DFT results

We ran DFT-r2SCAN on a neutral gold-on-zinc antisite in tetragonal InZn2Au2 [I4/mmm] (25-atom cell, from the pure elements) and found that its energy of formation is 0.22 eV.

We ran r2SCAN+rVV10 on bismuth on the tin site in a sheet of Sn2HfS6 (1 in 8) (remark: doubtful) and found that its net μ_spin per cell is 0.498 Bohr magnetons and its maximum atom-resolved spin moment is 0.045 Bohr magnetons.

When tungsten on the molybdenum site in orthorhombic MoTi3Si4 [Pmmm] (1 in 4) is calculated with DFT-r2SCAN, the a is 3.503 Å, the b lattice parameter is 4.379 Å, the unit-cell edge length c is 7.513 Å, the average distance from the dopant site to its 12 nearest neighbors is 2.753 Å and the relative change in mean atomic volume is 0.068 %.

When monoclinic GaRhSe3 [P2_1/m] is calculated with HSE06+D3, the average interlayer distance d is 9.750 Å.

When a neutral oxygen vacancy (site 3 of 3) in monoclinic PdSrPO5 [C2/c] (32-atom cell) is calculated with DFT-HSE06, the DOS within ~0.4 eV of E_F is 0.138 states/eV per atom.

When Ca4PbTe5 [I4/mmm] is calculated with DFT-PBEsol, the harmonic average of the effective mass of holes over crystal directions is 0.162 m0, the VRH shear modulus G is 24.86 GPa, the E_VRH is 62.19 GPa, the second-order elastic constant C11 is 73.95 GPa and the second-order elastic constant C12 is 38.64 GPa.

When rhombohedral SiSbS3 [R-3] is calculated with HSEsol, the strong-absorption onset (α = 10 μm⁻¹) is 2.226 eV, the reflectivity at 589 nm is 36.26 %, the absorption index k at 589 nm is 0.367, the 193 nm refractive index is 1.687 and the absorption index k at 193 nm is 1.540.

We ran DFT-r2SCAN on a neutral P vacancy in BaScP2O8 [P-3m1] (36-atom cell, from the pure elements) and found that its energy of formation is 14.83 eV.

When a neutral titanium-on-hafnium antisite (site 1 of 2) in trigonal SnTiHf2S8 [P3m1] (36-atom cell, from the pure elements) is calculated with HSE06+D3(BJ) (remark: doubtful: it includes the strain energy of another functional's geometry), the energy of formation is 1.13 eV.

We ran DFT-PBEsol on cadmium on the gold site in monoclinic Al2ZnAu2La [C2/m] (1 in 8) and found that its DOS within ~0.4 eV of E_F is 0.466 states/eV per atom.

We ran DFT-HSE06 on a neutral rubidium vacancy in monoclinic FeRbSe2 [C2/c] (32-atom cell, from the pure elements) (remark: doubtful: it includes the strain energy of another functional's geometry) and found that its energy of formation is 3.62 eV.

We ran DFT-r2SCAN on a (110)-oriented surface of monoclinic MnSc2Mg2S6 [C2/m] (5.2 Å film) and found that its surface energy γ is 0.88 J m-2.

We ran DFT-PBEsol on manganese on the silicon site in cubic Fe3Si [Fm-3m] (1 in 8) and found that its DOS within ~0.4 eV of E_F is 1.001 states/eV per atom, its spin polarisation near the Fermi level is 27.07 %, its net μ_spin per cell is 39.53 Bohr magnetons and its maximum atom-resolved spin moment is 2.448 Bohr magnetons.

We ran DFT-r2SCAN on Bi substituting for Ca in orthorhombic CaTiO3 [Pnma] (25% Bi) (remark: doubtful) and found that its net μ_spin per cell is 0.264 Bohr magnetons and its maximum atom-resolved spin moment is 0.055 Bohr magnetons.

When titanium on the niobium site in tetragonal NbFeBa2O6 [P4/mmm] (1 in 4) is calculated with PBEsol+DMFT (remark: not the ground state), the maximum dynamically screened moment of a d shell in the paramagnetic state is 4.430 Bohr magnetons and the maximum short-time (τ = 0) d-shell moment is 4.495 Bohr magnetons.

When W3Mo2Ni [Amm2] is calculated with HISS, the calculated bandgap is 0.00 eV.

We ran DFT-HSE06 on a (110) surface slab of AlCuPtMn (about 11 Å thick) and found that its magnetic moment per atom is 1.10 μ_B/atom.

When titanium on the zirconium site (site 3 of 3) in monoclinic Zr5HfP6 [C2/m] (1 in 15) is calculated with HISS, the DOS within ~0.4 eV of E_F is 0.419 states/eV per atom.

When CaLa5 [P4/mmm] is calculated with MACE-MPA-0 (machine-learned potential), the lowest zone-center optical phonon frequency (negative if imaginary) is 37.10 cm-1.

When a (100)-oriented surface of tetragonal ZnNb4Ti4 [I4/mmm] (18.7 Å film) is calculated with r2SCAN+rVV10, the WF is 3.64 eV.

When a neutral nitrogen vacancy (site 4 of 4) in rhombohedral Sn3Ge2SiN8 [R3m] (56-atom cell) is calculated with DFT-PBEsol (remark: doubtful: the moment doesn't fit the electron count, so bands are partly filled on this k-mesh), the net μ_spin per cell is 0.750 Bohr magnetons and the maximum atom-resolved spin moment is 0.077 Bohr magnetons.

We ran DFT-r2SCAN on selenium on the phosphorus site in tetragonal Pt5MgP [P4/mmm] (1 in 4) and found that its DOS within ~0.4 eV of E_F is 0.353 states/eV per atom.

We ran rMS-RPBEl on monoclinic W2V2BC3 [Cm] and found that its calculated bandgap is 0.00 eV.

When Bi substituting for Po in Cd2SPo [I-42d] (1 in 8) is calculated with DFT-HSE06 (remark: doubtful: it includes the strain energy of another functional's geometry), the energy of substitution is 1.77 eV.